the transition state of the gas-phase oxygen transfer TaHCp2 + N2O → TaH(O)Cp2 + N2 (singlet pathway) was studied in ωB97X-D3(BJ), where its N-O distance (breaking bond) equals 1.21 Å, its Mayer bond order of the breaking N–O bond equals 1.32, its Ta-O distance (forming bond) equals 2.35 Å and its Mayer bond index for the forming Ta-O bond equals 0.24.